First-principles data

tetragonal Pt4S (#114) was studied in mBEEF, where its density of states within about 0.4 eV of the Fermi level equals 0.596 states/eV per atom. Within DFT (r2SCAN), tetragonal MgZrIrRh (#111) is found to have a density of states within about 0.4 eV of the Fermi level of 0.304 states/eV per atom.